{"formula": "YCuS₂(100) (Pnma) with a NbN(100) (Fm3̄m) overlayer", "xc": "r²SCAN+rVV10", "shortest distance across [Å]": 2.42, "interface dipole [eV]": -1.16}
{"formula": "CuGaO₂(011̄2) (R3̄m) with a Cu(111) (Fm3̄m) overlayer", "xc": "r²SCAN+rVV10", "remark": "this method failed a lab check: work of separation", "work of separation [J/m²]": 1.26}
{"formula": "Al(100) (Fm3̄m)/ZnCr₂O₄(100) (Fd3̄m)", "xc": "r²SCAN+rVV10 with HSE06 band edges", "remark": "this method failed a lab check: a barrier's change between two metals on one substrate", "electron barrier [eV]": 1.83, "hole barrier [eV]": 2.43}
{"formula": "La(0001) (P6₃/mmc) with a Pr(0001) (P6₃/mmc) overlayer", "xc": "r²SCAN+rVV10", "work of separation [J/m²]": 1.72, "shortest distance across [Å]": 3.67, "contact potential [eV]": -0.0204}
{"formula": "KCl(100) (Fm3̄m) with a NaF(100) (Fm3̄m) overlayer, lattice match 2", "xc": "r²SCAN+rVV10", "work of separation [J/m²]": 0.215, "shortest distance across [Å]": 2.88, "interface dipole [eV]": 0.226}
{"formula": "CaS(100) (Fm3̄m)/WS₂(0001) (P6₃/mmc) heterostructure", "xc": "r²SCAN+rVV10 with HSE06 band edges", "valence offset (film less substrate) [eV]": 0.0570, "conduction offset (film less substrate) [eV]": 1.95}
{"formula": "LaP(100) (Fm3̄m) with a Cu₁₅Si₄(100) (I4̄3d) overlayer", "xc": "r²SCAN+rVV10", "remark": "this method failed a lab check: work of separation", "work of separation [J/m²]": 1.78}
{"formula": "monolayer HfSe₂ stacked on monolayer MgAl₂Se₄", "xc": "r²SCAN+rVV10", "binding energy [meV/Å²]": 12.5, "spacing [Å]": 3.55, "interface dipole [eV]": 0.0890}